Simulation summary

SCAN+rVV10 gives a neutral As vacancy in AsP [P3m1] (36-atom cell, As-rich) (remark: doubtful: it includes the strain energy of another functional's geometry) an E$_{form}$ of 2.30 eV.